PBEsol predicts that Pt2 Tl3 in P-3m1 has a density of electronic states g(E) within roughly 0.2 eV on either side of the Fermi level of 0.225 states/eV per atom, a shear modulus (VRH average) of 22.11 GPa, a Hill-averaged Young's modulus of 61.72 GPa, an elastic stiffness constant C11 of 112.2 GPa, an elastic stiffness constant C12 of 85.33 GPa and an elastic stiffness constant C13 of 83.26 GPa. PET-OMAD-S (machine-learned potential) gives ordered Rh5Sn0.5Ge2.5 in Pm a shear modulus (VRH average) of 59.67 GPa, a Hill-averaged Young's modulus of 161.7 GPa, a polycrystalline Poisson's ratio ν (Hill average) of 0.355, a polycrystalline longitudinal elastic wave velocity vl of 4.889 km s⁻¹, a polycrystalline transverse sound velocity of 2.317 km s⁻¹ and a θD from elastic constants of 321.2 K. SOGGA gives ordered Si2.5Ge1.5C in Cm a density of electronic states g(E) within roughly 0.2 eV on either side of the Fermi level of 0.073 states/eV per atom. PBEsol gives Ga1 Rh2 Ti2 Zn1 in C2/m a formation energy of -0.64 eV per atom.